First-principles data

## orthorhombic ruthenium diboride, point defect Li<sub>Ru</sub>, on 1 of 8 sublattice sites
r2SCAN+D3(BJ) results
density of states within about 0.4 eV of the Fermi level: 0.223 states/eV per atom

## Sc2BiSe (R3m)
DFT-PBEsol results
formation energy: -1.15 eV/atom

## Ni<sub>3</sub>Mn(0001) slab (P6<sub>3</sub>/mmc, #194), film 8.1 angstroms in thickness
r2SCAN+rVV10 results
magnetic moment: 1.50 μB/atom

## GaIn<sub>2</sub>Mg<sub>3</sub>(010) slab (Cmmm, #65), film 6.8 angstroms in thickness
DFT-HSE06 results
remark: doubtful
work function: 3.92 eV

## stannite CCdTS (I-42m, #121), point defect Pt<sub>Cd</sub>, on 1 of 4 sublattice sites
HISS results
remark: doubtful
net spin moment of the cell: 2 μB

## MgWRh2 (P4/mmm)
DFT-PBEsol results
elastic Debye temperature: 396.3 K

## GaScO<sub>3</sub> (R3, #146), point defect Sn<sub>Sc</sub> (site 1 of 2), on 1 of 8 sublattice sites
DFT-PBEsol results
net spin moment of the cell: 0.926 μB
largest spin moment on one atom: 0.162 μB

## LaYAgAl (F-43m)
DFT-PBEsol results
elastic constant C44: 31.87 GPa
Poisson's ratio (Hill average): 0.347
longitudinal speed of sound in a polycrystal: 3.869 km/s
transverse speed of sound in a polycrystal: 1.874 km/s
elastic Debye temperature: 213.9 K

## Ti<sub>2</sub>CSb(10-10) slab (P6<sub>3</sub>/mmc, #194), film 13.9 angstroms in thickness
DFT-r2SCAN results
density of states within about 0.2 eV of the Fermi level: 0.763 states/eV per atom

## AuBaSbTe<sub>3</sub>(010) slab (P2<sub>1</sub>/m, #11), film 6.7 angstroms in thickness
vdW-DF2 results
remark: doubtful: it includes the strain energy of another functional's geometry
surface energy: 0.33 J/m2

## Al<sub>2</sub>SiSe(110) slab (I-42d, #122), film 4.0 angstroms in thickness
MS-PBEl results
electron affinity: 3.71 eV

## Pd2Au3In3 (P31m), neutral Au-on-Pd antisite, 24-atom cell
DFT-r2SCAN results
density of states within about 0.4 eV of the Fermi level: 0.238 states/eV per atom

## GaRuMg(100) slab (Amm2, #38), film 14.7 angstroms in thickness
DFT-PBEsol results
work function: 4.18 eV

## Nb3MoRu2 (Cmmm), (100) surface, 8.9 Å film
DFT-PBEsol results
work function: 4.58 eV

## hexagonal Ge2Bi2Te5 (P-3m1), neutral Te vacancy (next to 3 Ge), 36-atom cell
MS2 results
computed gap between filled and empty levels: 0.000 eV

## R-niobia(010) slab, film 5.7 angstroms in thickness
DFT-HSE06 results
computed band gap: 4.08 eV
experimental value: bulk Nb2O5 (U3O8 type): band gap = 3.3 eV